compound & space group & system & functional & remark & result \\
\hline
cubic N1 Ni4 & #215 & - & PET-OMat-S (machine-learned potential) & - & ΔH$_f$ 0.17 eV atom⁻¹ \\
LaLuAl2O6 & I-42m & at 3 GPa & PBE+D3 & - & calculated min. direct gap 3.895 eV \\
alpha-Sr$_2$VO$_4$ & - & (110) plane strained biaxially by -1.5% & r²SCAN & - & density of electronic states g(E) within roughly 0.2 eV on either side of the Fermi level 0.284 states/eV per atom; spin polarization around the Fermi energy 95.16 %; maximum site-projected spin moment 0.985 Bohr magnetons; strain energy 5.843 meV per atom; average in-plane normal stress (+ tensile, − compressive) -4.539 GPa \\
InGa3As2Sb2 & P3m1 & - & GGA-PBE & without LO-TO splitting & highest phonon wavenumber at q = 0 (without LO–TO splitting) 234 1/cm \\
monoclinic Co2 Ni1 Pt5 Si8 & #8 & - & r²SCAN & - & volume 13.7 Å3/atom \\
monoclinic Co3 Fe1 & #12 & - & GGA-PBE & - & volume 11.1 Å3/atom \\
hexagonal As2 C1 Ca2 Y2 & #187 & +4.5% [0001]/[1$\bar{1}$00] shear strain & GGA-PBEsol & - & calculated electronic band gap 0.00 eV \\
hexagonal Li1 S1 & #189 & - & GGA-PBE & - & mass per unit volume 1.912 g/cm³; mean NN distance 2.368 Å; lattice parameter a 6.842 Å; lattice parameter c 5.013 Å; ⟨d$_{NN}$⟩ (Li site, 6-fold coordination) 2.611 Å \\
tetragonal Al2 Ir1 & #123 & +1% [110] uniaxial strain & GGA-PBEsol & - & calculated electronic band gap 0.00 eV \\
tetragonal Cl6 Cs1 K1 Sn1 & #131 & - & GGA-PBEsol & doubtful & directional harmonic mean hole mass ⟨1/m$_h$*⟩⁻¹ 1.496 m_e \\
O2 Pb1 Sn1 & - & two-dimensional (2D) nanosheet, uniaxial strain of +1% in the sheet plane, transverse to the shortest primitive vector & DFT-LDA & - & calculated min. direct gap 2.787 eV \\
monoclinic Ge1 N4 Si1 Sn1 & #6 & (100) plane strained biaxially by -2.4% & GGA-PBEsol & doubtful & directional harmonic mean hole mass ⟨1/m$_h$*⟩⁻¹ 2.700 m_e \\